Computed values

At the rev-vdW-DF2 level, the band of the antisymmetric C-H stretch of CH2 bonded to C and O (3 modes per cell) at the reacting site after the step O-H* + Hf(OEt)4 → O-Hf(OEt)3* + EtOH on α-cristobalite SiO2(101) with 4.9 single silanols per nm² (1.6 nm² cell) (remark: the product may have lower forms) shows a mean internuclear distance r of the bonds taking part in the stretch of 1.107 angstrom.